Simulation summary

## substitutional nitrogen at the O site in the 180° polarization domain wall lying on (100) in Pca2_1 ZrO<sub>2</sub>, with the tetragonal pattern reversed and the polar layers in register, charge -1, defect at (0.25, 0.25, 0.25) of the non-polar parent's cell, 4-fold O site, one defect per 51 Å² of wall, wall moving with oxygen crossing the cation plane
HSE06 on r²SCAN+rVV10 geometries results
remark: not checked against measurements
DW migration barrier, defect-free, same wall area: 0.079 eV

## the reaction CO* → C* + O* on Al/Ni-terminated NiAl(110) precovered with 8.5 CO per nm², 0.94 nm² cell
harmonic transition-state theory on RPBE//rev-vdW-DF2 results
remark: the surface itself rearranges; the barrier may be too high, as the path starts above the reactants' lowest state; the saddle has no imaginary mode on a rigid slab; the saddle is mainly another motion than the bond's breaking
log10 of the backward rate constant in site⁻¹ s⁻¹ at 300 °C and unit coverages: -3.8